Simulation summary

According to DFT-r2SCAN, a neutral Sr interstitial in SrRuIrO6 (P312) (27-atom cell) (remark: doubtful) has a largest atomic shift in the host crystal of 0.360 angstrom.
According to DFT-r2SCAN, a neutral potassium self-interstitial in rhombohedral SnK2TeO6 (No. 146) (40 atoms per supercell) has a largest atomic shift in the host crystal of 0.264 angstrom.
At the r2SCAN+rVV10 level, a neutral Bi interstitial in PbBi2S4 (R-3m) (28-atom cell) shows a largest atomic shift in the host crystal of 1.055 angstrom.
According to DFT-r2SCAN, a neutral Al-on-Ti antisite in Hf2Ti2Al3 (Cmmm) (28-atom cell) has a largest atomic shift in the host crystal of 0.168 angstrom.
According to DFT-r2SCAN, a neutral vanadium vacancy (site 2 of 4) in triclinic V4CaO8 (No. 1) (26 atoms per supercell) (remark: doubtful: the cells may differ in a second way, such as a distortion that only some of them made, so their differences needn't come from the stated change) has a largest atomic shift in the host crystal of 1.426 angstrom.
According to DFT-r2SCAN, a neutral interstitial lithium atom in monoclinic Si6Ge5Sn (No. 6) (24 atoms per supercell) has a largest atomic shift in the host crystal of 0.086 angstrom.
At the DFT-r2SCAN level, a neutral interstitial lithium atom in trigonal CuBaO6I (No. 149) (54 atoms per supercell) shows a largest atomic shift in the host crystal of 0.158 angstrom.
According to DFT-r2SCAN, a neutral zirconium vacancy in tetragonal GaFeZr4 (No. 124) (24 atoms per supercell) has a largest atomic shift in the host crystal of 0.484 angstrom.